Computed values

Q: What does PBE give for a 2D sheet of HfSe2Te2V (+2% uniaxial strain along the shortest lattice vector)?
A: The transverse strain in the plane is -0.558 %.